DFT (r2SCAN) run on ordered Cd0.75Hg0.25Pt (I4/mmm), at the lattice parameters of Cd3Pt4Zn finished: mean distance to the nearest neighbour = 2.802 Å, mean distance from the Hg site to its 12 nearest neighbours = 2.860 Å
DFT (r2SCAN) run on rhombohedral Al4C3, +3% [11-20] uniaxial strain, lateral dimensions fixed finished: mean distance to the nearest neighbour = 1.969 Å, shortest distance from Al to its first shell of neighbours = 1.919 Å, longest distance from Al to its first shell of neighbours = 2.212 Å
DFT (r2SCAN) run on Ge2NiPtZr2 (P-4m2), at the lattice parameters of Ti2PtNiGe2 finished: mean distance to the nearest neighbour = 2.471 Å, mean distance from the Zr site to its 10 nearest neighbours = 2.742 Å
DFT (r2SCAN) run on AgAsSi (R3m), at the lattice parameters of AgSiP finished: mean distance to the nearest neighbour = 2.313 Å, mean distance from the As site to its 4 nearest neighbours = 2.336 Å
DFT (r2SCAN) run on Sn2OFBr (Cmme), +3.6% shear strain between [010] and [001] finished: mean distance to the nearest neighbour = 2.408 Å, shortest distance from Sn to its first shell of neighbours = 2.235 Å, longest distance from Sn to its first shell of neighbours = 2.654 Å
DFT (r2SCAN) run on Mo2Cr3Fe (R-3m), +3% uniaxial strain along [11-20], other dimensions held finished: mean distance to the nearest neighbour = 2.505 Å, shortest distance from Mo to its first shell of neighbours = 2.767 Å, longest distance from Mo to its first shell of neighbours = 2.958 Å
DFT (r2SCAN) run on YAuZnAl2 (I4mm), on the lattice of YCuZnAl2 finished: mean distance to the nearest neighbour = 2.587 Å, mean distance from the Au site to its 5 nearest neighbours = 2.487 Å
DFT (PBEsol) run on Ba2Sc2P2C (I4/mmm), on the lattice of Ba2Sc2P2O finished: mean distance to the nearest neighbour = 2.521 Å, mean distance from the C site to its 4 nearest neighbours = 2.100 Å
r2SCAN+D3(BJ) run on InSSbSe2 (P3m1), sheared by +4.5% between the [11-20] and [1-100] axes finished: mean distance to the nearest neighbour = 2.678 Å, shortest distance from In to its first shell of neighbours = 2.639 Å, longest distance from In to its first shell of neighbours = 3.052 Å
hybrid DFT (HSE06) run on AgAuBa2O4 (C2/m), sheared by +2.25% between the [100] and [001] axes finished: mean distance to the nearest neighbour = 2.175 Å, shortest distance from Ba to its first shell of neighbours = 2.685 Å, longest distance from Ba to its first shell of neighbours = 2.754 Å
DFT (r2SCAN) run on wurtzite SZn, sheared by +3% between the [0001] and [11-20] axes finished: mean distance to the nearest neighbour = 2.330 Å, shortest distance from Zn to its first shell of neighbours = 2.330 Å, longest distance from Zn to its first shell of neighbours = 2.339 Å
DFT (PBEsol) run on B2NP (Pmn21), sheared by +3.6% between the [100] and [010] axes finished: mean distance to the nearest neighbour = 1.669 Å, shortest distance from P to its first shell of neighbours = 1.856 Å, longest distance from P to its first shell of neighbours = 1.964 Å
DFT (r2SCAN) run on H2PdSr (R-3m), at the lattice parameters of BaPdH2 finished: mean distance to the nearest neighbour = 1.925 Å, mean distance from the Sr site to its 6 nearest neighbours = 2.718 Å
r2SCAN+rVV10 run on F4Fe (Cmmm), +1.5% [100] uniaxial strain, lateral dimensions fixed (remark: not the ground state) finished: mean distance to the nearest neighbour = 1.795 Å, shortest distance from F to its first shell of neighbours = 1.703 Å, longest distance from F to its first shell of neighbours = 1.934 Å
DFT (r2SCAN) run on IrKO2 (P63/mmc) (remark: doubtful: two programs disagree under PBEsol) finished: mean distance to the nearest neighbour = 2.243 Å, mean distance from the Ir site to its 6 nearest neighbours = 2.101 Å
DFT (r2SCAN) run on NiCuIn4 (P4/mmm), on the lattice of NiAuIn4 finished: mean distance to the nearest neighbour = 2.734 Å, mean distance from the Cu site to its 8 nearest neighbours = 2.789 Å